[r2SCAN+rVV10] K3La3US8 [R-3m]: cell volume per atom = 30 Å³/atom
[r²SCAN] cubic Cs2AlF6 [Fm-3m, no. 225]: net magnetization = 0.065 T
[r²SCAN] hexagonal Ta4AlC3 [P63/mmc, no. 194]: imaginary dielectric function ε2 (interband only) at 3 eV = 18, imaginary dielectric function ε2 (interband only) at 5 eV = 9.8
[r²SCAN] trigonal BiPt2O6 [P-31m, no. 162]: shortest Pt–O distance = 2.00 Å, shortest Bi–O distance = 2.31 Å